Computed values

r2SCAN run on Zr3Pd4 (space group #148) finished: highest phonon frequency = 198 cm-1